Simulation summary

Calculations on CsCl-type CsAu in Pm-3m with r²SCAN+rVV10 yield a Hill-averaged shear modulus GH of 9.17 GPa, a Hill-averaged Young's modulus of 23.28 GPa, a c11 of 24.62 GPa, a c12 of 12.90 GPa and a c44 of 12.39 GPa. With r²SCAN, we obtain for sodium bismuth zirconium oxide (NaBiZr2O6) in R3 (+2% biaxial strain in the (10-10) plane, other dimensions held) (remark: without LO-TO splitting) a maximum zone-center phonon frequency (no LO-TO splitting) of 757 1/cm.